First-principles data

r2SCAN gives the (0001) surface of BaCaSiO4 in P3 (remark: may be polar) a γ_surf of 1.64 J/m^2.
r2SCAN gives Ca3Cd2O6Sr(131) in C2/m a γ_surf of 0.71 J/m^2.
r2SCAN+rVV10 gives Ca2SSe(01-16) in P3m1 (remark: may be polar) a γ_surf of 0.85 J/m^2.
r2SCAN predicts that the (101) surface of Sr2TiGeO6 in P4/mmm (another cut) (remark: may be polar) has a γ_surf of 1.50 J/m^2.
r2SCAN gives the (10-11) surface of MgHfS2 in P63/mmc a γ_surf of 1.26 J/m^2.
r2SCAN+rVV10 predicts that Cs8FH7S4Se3(210) in Pm (remark: perhaps lowered by a distortion) has a γ_surf of 0.31 J/m^2.
r2SCAN predicts that CoO6Pb2Ta(110) in Fm-3m (no spin) has a γ_surf of 1.15 J/m^2.
r2SCAN predicts that Cu2GeS2Se2Zn(010) in Pmn21 has a γ_surf of 0.21 J/m^2.